hexagonal CaCuAl in P-6m2, no. 187 / AM05 (remark: doubtful: it includes the strain energy of another functional's geometry) / energy relative to the P-62m structure: 81.60 meV/atom
tetragonal Pd2Ge in I4/mmm, no. 139 / DFT-HSE06 (remark: doubtful: it includes the strain energy of another functional's geometry) / energy relative to the P-62m structure: 131.3 meV/atom
ZrTiSi in P4/nmm / WC (remark: doubtful: it includes the strain energy of another functional's geometry) / energy relative to the P-62m structure: 19.69 meV/atom
TiNbGe in P4/nmm / DFT-HSE06 (remark: doubtful: it includes the strain energy of another functional's geometry) / energy relative to the P-62m structure: 90.12 meV/atom